Simulation summary

crystal, system, functional, D(E) averaged from about 0.4 eV below to about 0.4 eV above EF [states/eV per atom]
TiSbSe4, "neutral Se monovacancy (next to 1 Sb and 2 Ti) in a sheet, supercell of 36 atoms", r2SCAN meta-GGA, 0.279